Calculated properties

DFT (PBEsol) gives In6P5As (#5) a calculated min. direct gap of 0.401 eV.
DFT (PBEsol) gives a neutral V(Li) center in LiO (lithium oxide) (#136) (cell size N_atoms = 32) a net spin magnetic moment per cell of 1 μ_B and a largest local spin magnetic moment μ_spin of 0.189 μ_B.
DFT (r2SCAN) predicts that a neutral Y vacancy (site 2 of 2) in Y3Pd12Ag (P4/mmm) (32-atom cell, from the pure elements) has a formation enthalpy of 5.32 eV.
OFR2 predicts that a Zr(Ti) center (site 1 of 2) in Ti4MoC5 (titanium molybdenum carbide) (#166) (8.33% Zr-doped) (remark: doubtful: the cell may not be fully relaxed) has a density of states within about 0.4 eV of the Fermi energy of 0.267 states/eV per atom.
DFT (LDA) predicts that a neutral V(Cu) center (next to 4 Al, 3 Cu and 4 Ir) in Ir2Cu3Al3 intermetallic (#156) (32-site supercell, all Δμ = 0 relative to the elemental phases) (remark: doubtful: it includes the strain energy of another functional's geometry) has a formation enthalpy of 0.76 eV.
hybrid DFT (HSE06) gives a neutral Ge(Ir) center (site 2 of 3) in Y2Ir4GeSi3 (#115) (30-site supercell, all Δμ = 0 relative to the elemental phases) (remark: doubtful: it includes the strain energy of another functional's geometry) a formation enthalpy of 2.75 eV.
hybrid DFT (HSE06) predicts that the (1 0 0) face of Hf4TiN5 (hafnium titanium nitride) (#87) (7.0 Å thick film) has a density of states within about 0.2 eV of the Fermi energy of 0.342 states/eV per atom.
r2SCAN+D3(BJ) predicts that Al6P5Sb (#5) has a formation energy per atom of -0.61 eV per atom.
HSEsol predicts that the (1 0 0) face of Sc2Te3 (scandium telluride) (#70) (6.1 Å thick film) has an electron affinity χ of 4.17 eV.
PET-OMat-S (machine-learned potential) predicts that Ti4ZnN3 (titanium zinc nitride) (#194) has a formation energy per atom of -1.43 eV per atom.
DFT (PBEsol) predicts that N substituting for O (site 4 of 8) in HfNb2TiO8 (Pm) (1 in 16) has an a of 6.495 Å, a length of lattice vector b of 4.003 Å, a c of 8.452 Å, an average bond length at the dopant site (3 nearest neighbors) of 1.937 Å and a volume change per atom of 0.780 %.
DFT (LDA) gives a neutral Li(i) center in GaB4P5 (#160) (cell size N_atoms = 30) a density of states within about 0.4 eV of the Fermi energy of 0.144 states/eV per atom.